Computed values

bimolecular gas-phase insertion step SiH₂ + SiH(CH₃)₃ → CH₃Si(CH₃)₂SiH₃; transition-state theory with Eckart tunneling on CCSD(T)//ωB97X-D3(BJ) (remark: the same calculation in ωB97M-V missed its lab check on rates; in ωB97M-V at 300 °C it's limited by collisions, so only an upper bound; a lower saddle may exist; overstated, as the saddle lies below the reactants; may be far slower at low pressure); log₁₀ of the rate coefficient in cm³ molecule⁻¹ s⁻¹ at 100 °C in the high-pressure limit: -9.3; log₁₀ of the rate coefficient in cm³ molecule⁻¹ s⁻¹ at 200 °C in the high-pressure limit: -9.3; log₁₀ of the rate coefficient in cm³ molecule⁻¹ s⁻¹ at 300 °C in the high-pressure limit: -9.4; log₁₀ of the rate coefficient in cm³ molecule⁻¹ s⁻¹ at 400 °C in the high-pressure limit: -9.6
ZrO₂ in the polar orthorhombic Pca2_1 structure with La replacing 6.25% and Ga replacing 6.25% of the cations, charge-balanced by vacancies on 3.12% of the O sites, fully relaxed (zero stress), one Zr₂₈La₂Ga₂O₆₂ SQS realization, single ferroelectric domain, Voigt axes 1 ∥ long lattice vector and 3 ∥ P counted from fluorite; HSE (remark: not checked against measurements; the polar phase is strongly distorted); 33 component of the piezoelectric strain tensor d: -0.4 pm/V; 31 component of the piezoelectric strain tensor d: 2.0 pm/V; 32 component of the piezoelectric strain tensor d: -6.2 pm/V; 15 component of the piezoelectric strain tensor d: -3.3 pm/V; 24 component of the piezoelectric strain tensor d: 16.1 pm/V; effective d33,f of a film clamped by its substrate, along c: -2.10 pm/V
alumina, O recoil, corundum structure, PKA coordinated by 4 Al, 190-atom supercell at 0 K, recoil direction [-0.2 -0.8 1 -0.17], 61° from the direction to a bonded neighbor, impact parameter 0.9 Å with the Al atom 3.1 Å ahead, single trajectory, PKA energy 24.8 eV; r2SCAN molecular dynamics; final N_vac(Al): 0.00; final N_vac(O): 1; total number of atoms left in interstitial, off-lattice or antisite positions: 2; number of same-species replacements: 0.00; final PKA displacement: 2.5 Å
the third transition state in the aqueous oxidation of the Ge-H bond of GeF3-H by HO2⁻, 3 further explicit waters, etchant at 1 mol/L, multistep oxidation; at this point: Ge-O forms; B3LYP-D4/C-PCM; Ge-H bond distance (bond to the leaving group): 1.527 Å; absolute value of the imaginary frequency: 53 cm-1; Ge···O distance for the bond being formed: 2.976 Å; angle of the bond being formed to the leaving-group bond: 69 deg
methylated amorphous SiO2 (a model of SiOCH), with 2.8 Si-CH3 and 1.4 OH per nm², carrying the product of O-H* + Mo(NtBu)2(NMe2)2 → O-Mo(NtBu)2(NMe2)* + HNMe2, H2 adsorbed, cell footprint 1.45 nm²; ωB97M-V//r2SCAN+rVV10 (remark: not checked against measurements; one patch of a glass that a learned potential made; the reference surface relaxed to a lower form; the slab may have a lower form); molecular adsorption energy (negative if bound): -0.09 eV
electron-impact ion-pair formation from gas-phase CHClI giving CHCl⁺ and I⁻; PBE0-D3(BJ)//ωB97X-D3(BJ) (remark: not checked against measurements); minimum energy thermochemically required for the reaction at 0 K: 8.68 eV
gas-phase dissociative electron attachment e⁻ + MoO2(OMe) → MoO(OMe) + O⁻; B2GP-PLYP-D3(BJ)//ωB97X-D3(BJ) (remark: not checked against measurements); minimum energy thermochemically required for the reaction at 0 K: 5.17 eV
AlOF in amorphous form, reaction Al(CH3)2* + F* → Al vacancy + AlF(CH3)2(g) at a top Al atom (originally bonded to 4 F and 2 O), surface: rebuilt, cell area: 1.39 nm²; r2SCAN+rVV10 (remark: not checked against measurements; a state may be metastable; one site of one small amorphous model); energy required for desorption of the etch product: 4.19 eV
neutral O atom interacting with a neutral Ni atom in vacuum, zero of energy at infinitely separated atoms, lowest electronic state obtained; scalar-relativistic r2SCAN (remark: not checked against measurements); interatomic potential at 0.125 Å: 10764.5 eV; interatomic potential at 0.15 Å: 7771.6 eV; interatomic potential at 0.2 Å: 4398.8 eV; interatomic potential at 0.25 Å: 2723.2 eV; interatomic potential at 0.3 Å: 1813.0 eV; interatomic potential at 0.35 Å: 1264.6 eV
gas-phase reaction Hf(MeCp)Cl3 → Hf(MeCp)Cl2 + Cl; ωB97M(2)//PBE0-D3(BJ) (remark: not checked against measurements); bond dissociation enthalpy, ΔH_298: 489.9 kJ/mol
gas-phase reaction TeH(SH) → Te + H2S; ωB97M-V//PBE0-D3(BJ) (remark: not checked against measurements; spin-orbit coupling is treated only roughly); ΔH(298 K) of reaction: 101.4 kJ/mol; Gibbs energy change on reaction at 298 K and 1 bar: 71 kJ/mol; Gibbs energy change on reaction at 500 K and 1 bar: 50 kJ/mol; Gibbs energy change on reaction at 700 K and 1 bar: 30 kJ/mol
amorphous In-Ga-Zn oxide (In:Ga:Zn = 1:1:4), O atom (bonded to 1 In and 3 Zn at 1.94 to 2.13 Å), defect-free, quenched sample 2; LAK on r2SCAN geometries (remark: such values missed their lab check; a learned potential made the glass); NQCC C_Q for ¹⁷O: -2.48 MHz